First-principles data

We ran r2SCAN on HSE06 geometries on Hg substituting for Hf in monoclinic hafnia (charge -1, spin 1/2, about C1 symmetry, nucleus: O with 3 Hf at 2.14 to 2.21 Å and 1 Hg at 2.21 Å, 4.36 Å from the atom with the most spin) and found that its quadrupole coupling eQVzz/h of ¹⁷O is -3.36 MHz and its net spin on the atom (in its Voronoi cell) is 0.106 electrons.
We ran r2SCAN on HSE06 geometries on the complex formed by a vacant O site and Sr substituting for Zr in monoclinic zirconium dioxide (P21/c, monoclinic) (charge -1, spin 1/2, on the O site with 3 Zr at a mean 2.09 Å, about C1 symmetry, nucleus: O with 4 Zr at 2.17 to 2.33 Å, 2.18 Å from the atom with the most spin) and found that its quadrupole coupling eQVzz/h of ¹⁷O is 0.64 MHz and its net spin on the atom (in its Voronoi cell) is 0.078 electrons.
When the complex formed by Si on the Hf site and F substituting for O in zircon-type hafnium orthosilicate (charge 0, spin 1/2, about C1 symmetry, nucleus: O with 1 Si at 1.61 Å and 1 Hf at 2.04 Å, 2.49 Å from the atom with the most spin) is calculated with r2SCAN on HSE06 geometries, the quadrupole coupling eQVzz/h of ¹⁷O is -3.05 MHz and the net spin on the atom (in its Voronoi cell) is 0.041 electrons.
We ran r2SCAN on HSE06 geometries on the complex formed by the O self-interstitial and Cl substituting for O in α-aluminum oxide (R-3c, rhombohedral) (charge 0, spin 1/2, about C1 symmetry, nucleus: O with 3 Al at 1.81 to 1.98 Å and 1 O at 1.86 Å, part of the defect, 1.86 Å from the atom with the most spin) (remark: this charge is never the stable one) and found that its quadrupole coupling eQVzz/h of ¹⁷O is -5.31 MHz and its net spin on the atom (in its Voronoi cell) is 0.451 electrons.